DFT results

When GaAlN2 (Pna21) is calculated with PBE, the heat of formation is -0.90 eV atom⁻¹.

We ran HSE06 on LiCuO (#139) and found that its calculated direct band gap is 3.06 eV, its crystallographic density D_x is 4.19 g/cm3 and its decomposition energy ΔE_d (compound minus competing phases) is -17 meV per atom.

We ran rev-vdW-DF2 on vacancy-ordered double perovskite Cs2ZrI6 and found that its decomposition energy for loss of solid I is 1.24 eV per I atom.

We ran r2SCAN on Na2Mo6O17 (#71) and found that its heat of formation is -2.11 eV atom⁻¹.

When Ag(OH)F (Cc) is calculated with r2SCAN, the atomic volume is 11.5 Å^3/atom.

We ran r2SCAN on WCoB2 (Pnma) and found that its crystallographic density D_x is 12.20 g/cm3, its decomposition energy ΔE_d (compound minus competing phases) is 77 meV per atom, its E_coh is 6.56 eV atom⁻¹ and its density of states at the Fermi level is 0.49 per eV per atom.

We ran r2SCAN on LiCuO2 (#166) and found that its largest atom-resolved magnetic moment is 1.01 μ_B, its magnetic polarization J is 0.00 T and its energy by which FM order is favored over the best competing order is -12 meV per magnetic atom.

We ran r2SCAN on NaGeB3 (#8) and found that its r2SCAN high-frequency relative permittivity is 7.64.

When CsCo4GaSe6 (#22) is calculated with r2SCAN, the largest atom-resolved magnetic moment is 2.23 μ_B, the magnetic polarization J is 0.00 T and the energy by which FM order is favored over the best competing order is -127 meV per magnetic atom.

We ran r2SCAN+rVV10 on AgSbSe2 (#166) and found that its calculated energy band gap is 0.00 eV. When AgSbSe2 (Fm-3m) is measured, the band gap is 0.58 eV (298 K).

We ran PBE on Na9(N3)I8 (#162) and found that its heat of formation is -1.02 eV atom⁻¹.

When Y3Sc3NiTe2 (P-62m) is calculated with PBE, the atomic volume is 24.3 Å^3/atom.